{"formula": "gadolinium yttrium scandium oxide (GdY3Sc4O12)", "sg": "Pm, no. 6", "xc": "HSE06", "magnetic moment [Bohr magnetons per atom]": 0.35}
{"formula": "Mn3Co3Ni2 intermetallic", "sg": "Immm, no. 71", "case": "+3% (100) biaxial strain", "xc": "LDA", "magnetic moment [Bohr magnetons per atom]": 1.54}
{"formula": "MnIrPt6 intermetallic", "sg": "I4/mmm, no. 139", "case": "under biaxial strain of +2.4% in the (001) plane, other dimensions fixed", "xc": "r2SCAN", "magnetic moment [Bohr magnetons per atom]": 0.00}
{"formula": "BaLa2MnS5", "sg": "I4/mcm", "case": "spins ferromagnetic", "xc": "PBE0", "magnetic moment [Bohr magnetons per atom]": 0.56}
{"formula": "cobalt titanium chloride (CoTiCl6)", "sg": "R-3, no. 148", "xc": "optB86b-vdW+SOC", "magnetic moment [Bohr magnetons per atom]": 0.37}
{"formula": "Mg2FeO4", "sg": "Cmmm", "case": "spins parallel", "xc": "WC", "magnetic moment [Bohr magnetons per atom]": 0.29}
{"formula": "K2FeRuO6", "sg": "R3m", "case": "-0.5% uniaxial strain along [0001]", "xc": "r2SCAN", "magnetic moment [Bohr magnetons per atom]": 0.18}
{"formula": "Ni", "sg": "Fm-3m", "case": "-0.75% uniaxial strain along [111]", "xc": "r2SCAN", "magnetic moment [Bohr magnetons per atom]": 0.72, "experimental value": "unstrained Ni (Fm-3m): saturation moment per atom = 0.62 μB (ground state)"}
{"formula": "Li2GaMnSe4", "sg": "P2/m", "case": "spins alternating (010) planes", "xc": "LDA", "magnetic moment [Bohr magnetons per atom]": 0.00}
{"formula": "Sr2VGeO6", "sg": "Fm-3m, no. 225", "xc": "HSE06", "magnetic moment [Bohr magnetons per atom]": 0.10}
{"formula": "Eu2CN2O2", "sg": "P-3m1", "xc": "PBEsol", "magnetic moment [Bohr magnetons per atom]": 1.71}
{"formula": "niobium manganese selenide (Nb2MnSe4)", "sg": "C2/m, no. 12", "case": "spins antiparallel between neighbouring (010) planes", "xc": "r2SCAN", "magnetic moment [Bohr magnetons per atom]": 0.00}